First-principles data

## La5Ir2O12 (space group C2/m), (11-2) surface
DFT (r2SCAN) results
r²SCAN ΔE_ads(H): -1.01 eV

## ZrRuSb (space group F-43m)
DFT (r2SCAN) results
remark: −0.36 eV on another face
r²SCAN ΔE_ads(H): -1.074 eV

## (021) MgRhO₃ surface (space group #11)
DFT (r2SCAN) results
r²SCAN ΔE_ads(H): -1.91 eV
ΔE_CH₃* (r2SCAN): -0.76 eV
ΔE(H*) − ΔE(CH₃*) computed with r2SCAN: -1.15 eV

## (101̄1) Sr₃Pt₂ surface (space group #148)
DFT (r2SCAN) results
r²SCAN ΔE_ads(H): -0.534 eV
ΔE_CO* (r2SCAN): -1.23 eV
ΔE(H*) − ΔE(CO*) computed with r2SCAN: 0.70 eV

## (101̄1) Ta₆Ga₅ surface (space group #194)
DFT (r2SCAN) results
r²SCAN ΔE_ads(H): -1.11 eV

## (0001) 6H-BaFeO₃ surface (space group #194)
DFT (r2SCAN) results
r²SCAN ΔE_ads(H): -1.237 eV

## (101̄1) UCo₅ surface (space group #166)
DFT (r2SCAN) results
r²SCAN ΔE_ads(H): -0.93 eV
r²SCAN ΔE_ads(S): -3.03 eV
difference in adsorption energies (H minus S) at the r²SCAN level: 2.10 eV

## (011̄8) Ti₃WC₄ surface (space group #166)
DFT (r2SCAN) results
r²SCAN ΔE_ads(H): -0.27 eV
r²SCAN ΔE_ads(N): 0.09 eV
difference in adsorption energies (H minus N) at the r²SCAN level: -0.363 eV

## (010) Zr₂TiN₂ surface (space group #12)
DFT (r2SCAN) results
r²SCAN ΔE_ads(H): -1.04 eV
r²SCAN ΔE_ads(S): -3.88 eV
difference in adsorption energies (H minus S) at the r²SCAN level: 2.84 eV

## (112̄3) Zr₃N surface (space group #167)
DFT (r2SCAN) results
r²SCAN ΔE_ads(H): -1.522 eV

## (101̄0) Zr₃Ti₂Ga₃ surface (space group #193), slab: large
DFT (r2SCAN) results
r²SCAN ΔE_ads(H): -1.351 eV

## delta′-dititanium nitride (space group #141)
DFT (r2SCAN) results
r²SCAN ΔE_ads(H): -0.86 eV

## (103) MgTa₂N₃ surface (space group #71)
DFT (r2SCAN) results
r²SCAN ΔE_ads(H): -0.67 eV

## (102) Zr₂AuIn surface (space group #123)
DFT (r2SCAN) results
r²SCAN ΔE_ads(H): -0.854 eV

## (011̄2) Dy₅Hf₃N₈ surface (space group #166)
DFT (r2SCAN) results
r²SCAN ΔE_ads(H): -0.39 eV

## vuorelainenite (MnV₂O₄), (311) slab
DFT (r2SCAN) results
r²SCAN ΔE_ads(H): -0.91 eV
r²SCAN ΔE_ads(N): -1.34 eV
difference in adsorption energies (H minus N) at the r²SCAN level: 0.43 eV